Relaxed structures from a DFT study of O on Sb's site in GaSb (F-43m)

They can include metastable forms and reference structures, such as a clean host or a free molecule. Learned potentials proposed many of the starting structures, and made any amorphous part.

A periodic cell (Ga108OSb107, charge -1), relaxed in HSE06:
216
Lattice="0.0002 0 -18.3959 18.3976 0 -0.0002 0 -18.3979 0" pbc="T T T"
Ga 3.111 -15.32 -18.375
Ga 15.276 -15.271 -18.362
Ga 12.23 -12.252 -18.393
Ga 18.387 -6.174 -18.385
Sb 1.522 -4.55 -16.972
Sb 4.426 -1.56 -17.044
Sb 17.01 -1.428 -17.01
Sb 7.632 -16.888 -16.88
Sb 13.784 -16.855 -16.857
Sb 10.71 -13.808 -16.867
Sb 1.531 -10.731 -16.861
Sb 7.673 -10.722 -16.874
Sb 13.776 -10.724 -16.861
Sb 4.598 -7.659 -16.881
Sb 16.853 -7.687 -16.852
Sb 10.74 -7.635 -16.876
Sb 7.645 -4.581 -16.883
Sb 13.844 -4.564 -16.887
Sb 10.725 -1.531 -16.874
Sb 1.521 -16.746 -16.802
Sb 4.614 -13.77 -16.85
Sb 16.846 -13.763 -16.844
Ga 3.04 -18.395 -15.384
Ga 15.408 -18.38 -15.405
Ga 3.063 -6.087 -15.391
Ga 12.289 -3.05 -15.353
Ga 0.011 -3.022 -15.402
Ga 6.021 -3.048 -15.434
Ga 6.13 -15.337 -15.335
Ga 12.244 -15.335 -15.317
Ga 18.362 -15.271 -15.273
Ga 3.068 -12.255 -15.321
Ga 9.191 -12.266 -15.329
Ga 15.314 -12.243 -15.311
Ga 0.002 -9.204 -15.319
Ga 6.132 -9.194 -15.339
Ga 12.256 -9.179 -15.33
Ga 9.192 -6.108 -15.344
Ga 15.338 -6.119 -15.337
Ga 9.177 -0.006 -15.342
Sb 7.605 -1.545 -13.855
Sb 4.587 -16.884 -13.825
Sb 10.711 -16.875 -13.792
Sb 16.858 -16.855 -13.781
Sb 1.535 -13.767 -13.765
Sb 7.659 -13.804 -13.795
Sb 13.788 -13.8 -13.787
Sb 4.602 -10.722 -13.792
Sb 10.73 -10.729 -13.8
Sb 16.862 -10.724 -13.774
Sb 7.671 -7.66 -13.811
Sb 1.539 -7.636 -13.827
Sb 13.8 -7.649 -13.8
Sb 4.583 -4.589 -13.817
Sb 10.746 -4.583 -13.819
Sb 16.887 -4.566 -13.842
Sb 1.532 -1.525 -13.818
Sb 13.848 -1.51 -13.848
Ga 3.062 -15.353 -12.272
Ga 6.124 -12.275 -12.257
Ga 12.259 -12.263 -12.257
Ga 3.064 -9.186 -12.267
Ga 9.196 -9.199 -12.267
Ga 15.332 -9.179 -12.253
Ga 0.008 -6.104 -12.287
Ga 6.132 -6.128 -12.284
Ga 12.267 -6.118 -12.266
Ga 3.061 -3.055 -12.271
Ga 9.186 -3.056 -12.304
Ga 15.352 -3.051 -12.287
Ga 0.006 -0.001 -12.265
Ga 6.12 -0.006 -12.276
Ga 12.289 -0.002 -12.286
Ga 9.185 -15.338 -12.249
Ga 15.319 -15.334 -12.24
Ga 18.394 -12.252 -12.227
Sb 7.677 -4.601 -10.756
Sb 1.537 -16.877 -10.722
Sb 7.649 -16.878 -10.723
Sb 13.793 -16.876 -10.709
Sb 4.594 -13.825 -10.728
Sb 10.726 -13.803 -10.724
Sb 16.869 -13.81 -10.707
Sb 1.544 -10.73 -10.702
Sb 7.665 -10.74 -10.733
Sb 13.802 -10.73 -10.728
Sb 4.603 -7.66 -10.735
Sb 10.739 -7.666 -10.739
Sb 16.876 -7.637 -10.737
Sb 1.536 -4.588 -10.731
Sb 13.817 -4.584 -10.745
Sb 4.596 -1.533 -10.728
Sb 10.745 -1.537 -10.747
Sb 16.874 -1.532 -10.726
Ga 0.005 -15.355 -9.171
Ga 6.106 -15.362 -9.167
Ga 12.252 -15.339 -9.182
Ga 3.056 -12.323 -9.165
Ga 9.191 -12.276 -9.188
Ga 15.331 -12.267 -9.188
Ga 0.006 -9.176 -9.193
Ga 6.129 -9.212 -9.201
Ga 12.268 -9.199 -9.195
Ga 3.077 -6.121 -9.198
Ga 9.208 -6.134 -9.208
Ga 15.344 -6.109 -9.19
Ga 6.151 -3.073 -9.213
Ga 12.302 -3.057 -9.186
Ga 0.023 -3.049 -9.178
Ga 3.06 -0.014 -9.171
Ga 9.198 -0.013 -9.196
Ga 15.345 -0.007 -9.174
Sb 7.658 -13.82 -7.658
Sb 13.796 -13.805 -7.657
Sb 4.6 -10.764 -7.669
Sb 10.734 -10.74 -7.664
Sb 16.874 -10.724 -7.67
Sb 1.547 -7.652 -7.656
Sb 7.676 -7.679 -7.676
Sb 13.81 -7.661 -7.67
Sb 4.62 -4.597 -7.678
Sb 10.753 -4.6 -7.677
Sb 7.658 -1.541 -7.66
Sb 4.598 -16.911 -7.615
Sb 10.722 -16.879 -7.649
Sb 16.884 -16.892 -7.629
Sb 1.547 -13.881 -7.592
Sb 16.883 -4.582 -7.645
Sb 1.551 -1.547 -7.62
Sb 13.853 -1.548 -7.608
Ga 6.151 -6.137 -6.15
Ga 9.169 -15.361 -6.104
Ga 15.339 -15.338 -6.128
Ga 0.006 -12.273 -6.142
Ga 6.119 -12.303 -6.117
Ga 12.26 -12.275 -6.122
Ga 3.071 -9.223 -6.144
Ga 9.202 -9.211 -6.128
Ga 15.34 -9.194 -6.13
Ga 0.018 -6.113 -6.113
Ga 12.284 -6.128 -6.131
Ga 9.212 -3.072 -6.149
Ga 3.199 -3.009 -6.094
Ga 6.061 -0.119 -6.058
Ga 0.033 0 -6.06
Ga 12.278 -0.007 -6.12
Ga 3.044 -15.474 -5.993
Ga 15.435 -3.051 -6.021
Sb 7.615 -16.91 -4.597
Sb 13.825 -16.884 -4.588
Sb 4.574 -13.836 -4.571
Sb 10.728 -13.824 -4.593
Sb 16.856 -13.777 -4.609
Sb 7.669 -10.763 -4.599
Sb 1.537 -10.744 -4.601
Sb 13.795 -10.724 -4.599
Sb 4.633 -7.709 -4.633
Sb 10.736 -7.661 -4.602
Sb 16.882 -7.66 -4.598
Sb 1.637 -4.609 -4.631
Sb 7.676 -4.597 -4.621
Sb 13.817 -4.59 -4.584
Sb 10.728 -1.533 -4.597
Sb 1.558 -17.068 -4.359
Sb 17.043 -1.568 -4.426
Sb 4.413 -1.386 -4.42
Ga 6.092 -3.007 -3.201
Ga 12.274 -15.352 -3.061
Ga 18.386 -15.332 -3.111
Ga 9.165 -12.323 -3.054
Ga 15.326 -12.259 -3.066
Ga 0.009 -9.208 -3.067
Ga 6.145 -9.222 -3.069
Ga 12.269 -9.188 -3.063
Ga 3.108 -6.189 -3.106
Ga 9.198 -6.121 -3.077
Ga 15.394 -6.087 -3.064
Ga 12.272 -3.055 -3.061
Ga 9.174 -0.013 -3.059
Ga 5.993 -15.478 -3.039
Ga 3.049 -12.286 -3.047
Ga 15.385 0 -3.042
Ga 0.399 -3.07 -2.869
Ga 1.957 -0.237 -1.947
O 1.811 -2.23 -1.805
Sb 4.633 -4.61 -1.638
Sb 7.618 -1.544 -1.555
Sb 4.355 -17.06 -1.542
Sb 10.723 -16.876 -1.537
Sb 16.799 -16.749 -1.524
Sb 7.59 -13.882 -1.545
Sb 1.52 -13.821 -1.521
Sb 13.765 -13.767 -1.534
Sb 4.6 -10.743 -1.536
Sb 10.701 -10.731 -1.543
Sb 16.862 -10.731 -1.531
Sb 1.543 -7.673 -1.544
Sb 7.656 -7.653 -1.547
Sb 13.827 -7.636 -1.54
Sb 10.729 -4.588 -1.537
Sb 16.974 -4.55 -1.525
Sb 13.817 -1.525 -1.534
Ga 2.875 -3.071 -0.394
Ga 0.152 -18.17 -0.154
Ga 6.067 -18.394 -0.031
Ga 9.175 -15.353 -0.004
Ga 0.003 -12.268 -0.002
Ga 6.145 -12.269 -0.005
Ga 3.068 -9.207 -0.006
Ga 9.198 -9.174 -0.007
Ga 15.322 -9.204 -0.001
Ga 6.116 -6.114 -0.019
Ga 12.29 -6.101 -0.01
Ga 9.177 -3.046 -0.024
Ga 15.405 -3.021 -0.015
Ga 12.268 -0.001 -0.004

A periodic cell (Ga108OSb107, charge +1), relaxed in HSE06:
216
Lattice="0.0002 0 -18.3959 18.3976 0 -0.0002 0 -18.3979 0" pbc="T T T"
Ga 6.179 -18.361 -18.359
Ga 3.105 -15.286 -18.357
Ga 9.217 -15.32 -18.393
Ga 6.146 -12.249 -18.392
Ga 3.068 -9.199 -18.394
Ga 0.035 -6.126 -18.393
Ga 15.34 -3.033 -18.392
Sb 1.536 -4.436 -16.994
Sb 17.029 -1.529 -16.996
Sb 1.602 -16.875 -16.874
Sb 13.822 -16.878 -16.877
Sb 10.75 -13.791 -16.862
Sb 16.881 -13.81 -16.875
Sb 1.536 -10.729 -16.862
Sb 7.672 -10.712 -16.861
Sb 13.811 -10.728 -16.869
Sb 10.735 -7.651 -16.868
Sb 4.586 -7.64 -16.877
Sb 16.877 -7.647 -16.867
Sb 7.653 -4.583 -16.875
Sb 13.816 -4.587 -16.867
Sb 4.589 -1.463 -16.873
Sb 10.736 -1.53 -16.862
Sb 7.702 -16.838 -16.837
Sb 4.627 -13.761 -16.836
Ga 0.003 -15.358 -15.356
Ga 3.059 -6.041 -15.416
Ga 6.108 -3.063 -15.355
Ga 15.425 -0.008 -15.419
Ga 3.103 -18.361 -15.283
Ga 9.216 -18.395 -15.318
Ga 6.149 -15.316 -15.313
Ga 12.285 -15.336 -15.334
Ga 9.208 -12.256 -15.33
Ga 15.34 -12.273 -15.34
Ga 3.07 -12.249 -15.316
Ga 0.007 -9.19 -15.334
Ga 6.13 -9.179 -15.333
Ga 12.266 -9.198 -15.339
Ga 9.192 -6.124 -15.339
Ga 15.338 -6.127 -15.33
Ga 0 -3.067 -15.333
Ga 12.276 -3.06 -15.334
Sb 10.75 -16.863 -13.792
Sb 16.88 -16.876 -13.811
Sb 4.626 -16.838 -13.761
Sb 1.543 -13.817 -13.816
Sb 7.678 -13.785 -13.784
Sb 13.808 -13.799 -13.8
Sb 4.601 -10.712 -13.791
Sb 10.737 -10.726 -13.797
Sb 16.873 -10.735 -13.809
Sb 7.665 -7.654 -13.798
Sb 13.799 -7.665 -13.807
Sb 1.541 -7.612 -13.849
Sb 4.588 -4.583 -13.809
Sb 10.729 -4.589 -13.808
Sb 16.869 -4.594 -13.8
Sb 1.541 -1.525 -13.806
Sb 7.647 -1.524 -13.816
Sb 13.852 -1.524 -13.849
Ga 9.208 -15.332 -12.255
Ga 15.34 -15.342 -12.273
Ga 0.006 -12.281 -12.279
Ga 6.133 -12.256 -12.255
Ga 12.268 -12.268 -12.266
Ga 3.061 -9.166 -12.28
Ga 9.197 -9.196 -12.266
Ga 15.331 -9.207 -12.278
Ga 0.006 -6.13 -12.274
Ga 6.124 -6.124 -12.271
Ga 12.257 -6.134 -12.277
Ga 3.065 -3.055 -12.264
Ga 9.184 -3.061 -12.279
Ga 15.334 -3.061 -12.273
Ga 0.013 -0.002 -12.265
Ga 12.298 -0.007 -12.282
Ga 6.145 -18.395 -12.247
Ga 3.07 -15.32 -12.246
Sb 16.867 -7.673 -10.75
Sb 13.79 -4.596 -10.75
Sb 1.535 -16.863 -10.727
Sb 7.671 -16.863 -10.713
Sb 13.81 -16.869 -10.73
Sb 4.6 -13.791 -10.713
Sb 10.737 -13.797 -10.726
Sb 16.873 -13.808 -10.736
Sb 1.541 -10.743 -10.744
Sb 7.666 -10.726 -10.726
Sb 13.8 -10.735 -10.736
Sb 4.594 -7.651 -10.728
Sb 10.727 -7.663 -10.735
Sb 1.534 -4.597 -10.736
Sb 7.655 -4.589 -10.735
Sb 4.6 -1.53 -10.727
Sb 10.719 -1.524 -10.745
Sb 16.867 -1.531 -10.737
Ga 0.006 -15.335 -9.188
Ga 6.129 -15.336 -9.178
Ga 12.266 -15.341 -9.198
Ga 3.061 -12.282 -9.165
Ga 9.196 -12.268 -9.195
Ga 15.33 -12.279 -9.207
Ga 6.124 -9.198 -9.197
Ga 12.257 -9.207 -9.206
Ga 18.391 -9.219 -9.218
Ga 3.064 -6.119 -9.19
Ga 9.186 -6.134 -9.206
Ga 15.315 -6.149 -9.225
Ga 6.129 -3.06 -9.187
Ga 12.245 -3.073 -9.219
Ga 18.394 -3.07 -9.209
Ga 3.066 0 -9.196
Ga 9.181 -0.007 -9.166
Ga 15.345 -0.002 -9.192
Sb 10.733 -16.869 -7.654
Sb 7.663 -13.799 -7.655
Sb 13.797 -13.807 -7.666
Sb 16.866 -10.75 -7.674
Sb 4.593 -10.728 -7.652
Sb 10.727 -10.735 -7.664
Sb 1.534 -7.686 -7.686
Sb 7.655 -7.665 -7.665
Sb 13.788 -7.674 -7.675
Sb 10.713 -4.596 -7.673
Sb 16.85 -4.613 -7.696
Sb 1.528 -1.537 -7.672
Sb 13.775 -1.53 -7.688
Sb 4.585 -16.878 -7.641
Sb 16.874 -16.867 -7.65
Sb 1.541 -13.848 -7.613
Sb 4.596 -4.587 -7.648
Sb 7.614 -1.524 -7.611
Ga 18.356 -6.182 -6.181
Ga 15.28 -3.107 -6.183
Ga 0.033 -18.393 -6.125
Ga 9.19 -15.342 -6.124
Ga 15.337 -15.331 -6.126
Ga 0.005 -12.275 -6.129
Ga 6.123 -12.273 -6.124
Ga 12.256 -12.279 -6.133
Ga 3.063 -9.192 -6.117
Ga 9.185 -9.207 -6.133
Ga 15.315 -9.227 -6.149
Ga 6.133 -6.127 -6.126
Ga 12.238 -6.149 -6.148
Ga 9.189 -3.061 -6.129
Ga 3.07 -3.033 -6.123
Ga 12.271 -0.002 -6.119
Ga 3.06 -15.418 -6.04
Ga 6.044 -0.008 -6.038
Sb 1.557 -4.662 -4.661
Sb 16.799 -1.506 -4.665
Sb 7.652 -16.876 -4.584
Sb 13.814 -16.867 -4.589
Sb 4.587 -13.81 -4.583
Sb 10.727 -13.808 -4.591
Sb 16.869 -13.801 -4.594
Sb 13.79 -10.75 -4.598
Sb 1.535 -10.737 -4.596
Sb 7.654 -10.735 -4.59
Sb 10.713 -7.673 -4.597
Sb 16.85 -7.696 -4.614
Sb 4.596 -7.647 -4.586
Sb 7.662 -4.594 -4.594
Sb 13.768 -4.613 -4.614
Sb 10.726 -1.531 -4.597
Sb 1.539 -16.996 -4.439
Sb 4.466 -1.529 -4.434
Ga 18.065 -3.395 -3.398
Ga 6.107 -15.358 -3.063
Ga -0.001 -15.34 -3.067
Ga 12.275 -15.335 -3.061
Ga 3.063 -12.268 -3.052
Ga 9.184 -12.281 -3.06
Ga 15.334 -12.275 -3.061
Ga 6.128 -9.19 -3.059
Ga 12.246 -9.219 -3.073
Ga 18.394 -9.21 -3.07
Ga 15.282 -6.182 -3.108
Ga 9.189 -6.13 -3.061
Ga 6.129 -3.067 -3.066
Ga 12.254 -3.07 -3.07
Ga 9.197 -0.002 -3.054
Ga 15.338 -18.393 -3.033
Ga 3.07 -6.125 -3.031
Ga 2.885 -0.181 -2.623
Sb 17.025 -16.996 -1.528
Sb 4.588 -16.875 -1.464
Sb 10.736 -16.863 -1.532
Sb 1.54 -13.81 -1.526
Sb 7.646 -13.817 -1.524
Sb 13.85 -13.848 -1.526
Sb 4.6 -10.729 -1.531
Sb 10.719 -10.743 -1.525
Sb 16.867 -10.737 -1.532
Sb 1.529 -7.673 -1.537
Sb 13.777 -7.686 -1.532
Sb 7.614 -7.612 -1.525
Sb 16.802 -4.663 -1.51
Sb 10.727 -4.597 -1.532
Sb 4.467 -4.436 -1.53
Sb 7.657 -1.525 -1.526
Sb 13.792 -1.537 -1.539
O 1.909 -1.161 -1.157
Ga 2.888 -2.627 -0.179
Ga 0.443 -0.181 -0.181
Ga 15.423 -15.418 -0.006
Ga 0.013 -12.267 -0.003
Ga 12.298 -12.282 -0.006
Ga 9.183 -9.166 -0.005
Ga 15.347 -9.192 -0.003
Ga 12.273 -6.119 -0.003
Ga 6.047 -6.041 -0.007
Ga 9.199 -3.055 -0.002
Ga 12.267 0 0

A periodic cell (Ga108OSb107, net moment 1 μB), relaxed in HSE06:
216
Lattice="0.0002 0 -18.3959 18.3976 0 -0.0002 0 -18.3979 0" pbc="T T T"
Ga 6.166 -18.367 -18.366
Ga 3.097 -15.301 -18.365
Sb 1.528 -4.445 -17
Sb 17.016 -1.535 -17.001
Sb 1.585 -16.888 -16.886
Sb 13.82 -16.881 -16.879
Sb 10.747 -13.795 -16.865
Sb 16.878 -13.814 -16.878
Sb 1.533 -10.726 -16.867
Sb 7.667 -10.715 -16.865
Sb 13.809 -10.73 -16.872
Sb 10.732 -7.654 -16.872
Sb 4.582 -7.642 -16.881
Sb 16.876 -7.647 -16.874
Sb 7.649 -4.585 -16.878
Sb 13.814 -4.588 -16.873
Sb 4.581 -1.478 -16.881
Sb 10.737 -1.532 -16.866
Sb 7.694 -16.843 -16.843
Sb 4.619 -13.769 -16.843
Ga 0.004 -15.364 -15.361
Ga 3.051 -6.04 -15.423
Ga 6.104 -3.061 -15.358
Ga 15.424 -0.015 -15.423
Ga 3.097 -18.366 -15.297
Ga 6.145 -15.319 -15.318
Ga 12.284 -15.339 -15.338
Ga 3.066 -12.251 -15.324
Ga 9.205 -12.258 -15.333
Ga 15.339 -12.275 -15.344
Ga 0.002 -9.187 -15.34
Ga 6.125 -9.179 -15.338
Ga 12.265 -9.199 -15.341
Ga 9.189 -6.125 -15.342
Ga 15.335 -6.129 -15.336
Ga 12.277 -3.065 -15.338
Ga 18.396 -3.065 -15.342
Ga 9.213 0 -15.323
Sb 1.538 -7.613 -13.851
Sb 10.747 -16.866 -13.795
Sb 16.877 -16.88 -13.814
Sb 4.62 -16.843 -13.768
Sb 1.539 -13.819 -13.82
Sb 7.675 -13.788 -13.788
Sb 13.807 -13.801 -13.801
Sb 4.597 -10.715 -13.796
Sb 10.735 -10.728 -13.799
Sb 16.872 -10.736 -13.811
Sb 7.661 -7.656 -13.801
Sb 13.798 -7.665 -13.808
Sb 4.584 -4.585 -13.813
Sb 10.727 -4.591 -13.81
Sb 16.868 -4.595 -13.805
Sb 1.538 -1.527 -13.808
Sb 7.645 -1.526 -13.818
Sb 13.849 -1.527 -13.85
Ga 9.205 -15.335 -12.257
Ga 15.339 -15.345 -12.275
Ga 0.004 -12.282 -12.28
Ga 6.129 -12.258 -12.258
Ga 12.267 -12.269 -12.268
Ga 3.057 -9.168 -12.284
Ga 9.195 -9.197 -12.268
Ga 15.331 -9.207 -12.277
Ga 0.003 -6.129 -12.274
Ga 6.12 -6.125 -12.274
Ga 12.258 -6.133 -12.277
Ga 3.061 -3.057 -12.265
Ga 9.183 -3.062 -12.28
Ga 15.335 -3.063 -12.274
Ga 0.009 -0.005 -12.265
Ga 12.295 -0.01 -12.283
Ga 3.066 -15.324 -12.25
Ga 6.139 -0.001 -12.25
Sb 1.533 -16.867 -10.726
Sb 7.668 -16.866 -10.716
Sb 13.808 -16.873 -10.731
Sb 4.597 -13.794 -10.716
Sb 10.735 -13.8 -10.728
Sb 16.872 -13.811 -10.737
Sb 1.538 -10.743 -10.746
Sb 7.663 -10.728 -10.728
Sb 13.799 -10.736 -10.736
Sb 4.591 -7.654 -10.731
Sb 10.727 -7.664 -10.736
Sb 16.866 -7.673 -10.748
Sb 1.531 -4.596 -10.734
Sb 7.653 -4.591 -10.736
Sb 13.791 -4.597 -10.747
Sb 4.596 -1.532 -10.726
Sb 10.718 -1.528 -10.745
Sb 16.867 -1.534 -10.733
Ga 0.002 -15.34 -9.186
Ga 6.125 -15.339 -9.179
Ga 12.265 -15.343 -9.198
Ga 3.057 -12.283 -9.168
Ga 9.195 -12.269 -9.196
Ga 15.331 -12.279 -9.206
Ga 6.122 -9.199 -9.198
Ga 12.259 -9.205 -9.204
Ga 18.395 -9.214 -9.212
Ga 3.061 -6.123 -9.19
Ga 9.186 -6.133 -9.206
Ga 15.322 -6.142 -9.218
Ga 0 -3.067 -9.195
Ga 6.125 -3.065 -9.186
Ga 12.25 -3.068 -9.213
Ga 3.057 -0.009 -9.189
Ga 9.18 -0.01 -9.168
Ga 15.341 -0.006 -9.189
Sb 10.732 -16.873 -7.655
Sb 7.661 -13.801 -7.657
Sb 13.797 -13.808 -7.666
Sb 4.59 -10.729 -7.654
Sb 10.727 -10.736 -7.664
Sb 16.865 -10.748 -7.673
Sb 1.527 -7.675 -7.677
Sb 7.655 -7.665 -7.666
Sb 13.791 -7.672 -7.672
Sb 10.716 -4.597 -7.673
Sb 16.853 -4.611 -7.684
Sb 1.526 -1.538 -7.651
Sb 13.786 -1.539 -7.677
Sb 4.583 -16.881 -7.643
Sb 16.876 -16.874 -7.648
Sb 1.539 -13.848 -7.615
Sb 4.59 -4.588 -7.649
Sb 7.613 -1.527 -7.614
Ga 15.311 -3.093 -6.152
Ga 9.188 -15.345 -6.125
Ga 15.335 -15.338 -6.128
Ga 0.003 -12.276 -6.128
Ga 6.119 -12.276 -6.124
Ga 12.257 -12.28 -6.133
Ga 3.06 -9.189 -6.122
Ga 9.185 -9.207 -6.133
Ga 15.321 -9.22 -6.142
Ga 18.372 -6.152 -6.149
Ga 6.126 -6.13 -6.129
Ga 12.245 -6.142 -6.141
Ga 3.049 -3.07 -6.102
Ga 9.189 -3.063 -6.128
Ga 12.274 -0.006 -6.122
Ga 18.394 -0.017 -6.099
Ga 3.053 -15.424 -6.041
Ga 6.04 -0.015 -6.04
Sb 7.649 -16.88 -4.586
Sb 13.815 -16.874 -4.588
Sb 4.584 -13.814 -4.585
Sb 10.726 -13.811 -4.592
Sb 16.869 -13.807 -4.595
Sb 1.531 -10.734 -4.597
Sb 7.652 -10.736 -4.592
Sb 13.79 -10.748 -4.598
Sb 10.715 -7.673 -4.597
Sb 16.851 -7.685 -4.612
Sb 4.589 -7.647 -4.588
Sb 1.496 -4.608 -4.613
Sb 7.657 -4.595 -4.596
Sb 13.78 -4.611 -4.611
Sb 16.85 -1.568 -4.614
Sb 10.73 -1.534 -4.596
Sb 1.535 -17.002 -4.447
Sb 4.462 -1.536 -4.448
Ga 6.101 -15.364 -3.062
Ga -0.001 -15.35 -3.066
Ga 12.277 -15.34 -3.064
Ga 3.06 -12.268 -3.056
Ga 9.182 -12.282 -3.062
Ga 15.335 -12.276 -3.063
Ga -0.001 -9.197 -3.067
Ga 6.123 -9.187 -3.064
Ga 12.251 -9.214 -3.069
Ga 15.314 -6.152 -3.092
Ga 3.046 -6.099 -3.07
Ga 9.189 -6.129 -3.063
Ga 6.121 -3.066 -3.067
Ga 12.267 -3.067 -3.066
Ga 9.197 -0.005 -3.057
Ga 15.364 -0.017 -3.069
Ga 0.019 -3.044 -3.046
Ga 2.869 -0.205 -2.639
Sb 16.85 -4.609 -1.57
Sb 17.016 -17.003 -1.531
Sb 4.575 -16.889 -1.481
Sb 10.737 -16.867 -1.533
Sb 1.537 -13.811 -1.529
Sb 7.643 -13.819 -1.527
Sb 13.848 -13.848 -1.527
Sb 4.595 -10.726 -1.533
Sb 10.717 -10.743 -1.528
Sb 16.867 -10.733 -1.535
Sb 1.526 -7.65 -1.54
Sb 13.786 -7.675 -1.54
Sb 7.612 -7.613 -1.528
Sb 10.729 -4.596 -1.535
Sb 4.462 -4.445 -1.538
Sb 7.654 -1.527 -1.528
Sb 13.811 -1.538 -1.54
O 1.94 -1.141 -1.126
Ga 2.876 -2.645 -0.191
Ga 0.429 -0.204 -0.197
Ga 15.423 -15.424 -0.014
Ga 9.213 -15.324 -0.001
Ga 0.01 -12.268 -0.006
Ga 6.138 -12.252 0
Ga 12.295 -12.283 -0.009
Ga 3.056 -9.189 -0.01
Ga 9.179 -9.168 -0.009
Ga 15.341 -9.189 -0.006
Ga 12.273 -6.123 -0.005
Ga 18.393 -6.099 -0.02
Ga 6.04 -6.04 -0.015
Ga 9.197 -3.057 -0.005
Ga 15.361 -3.07 -0.017
Ga 12.274 -0.009 -0.01
